At the DFT-PBEsol level, substitutional Zr on the Rh site at the 1/2⟨110⟩ edge dislocation in Rh [No. 225] (slip vector 1/2⟨110⟩ on (111), line sense along ⟨112⟩, one defect per 9.3 Å of dislocation length) shows a dNN(Zr) in the bulk of 2.7 Å and a Lowdin charge of Zr, bulk of 0.13 e.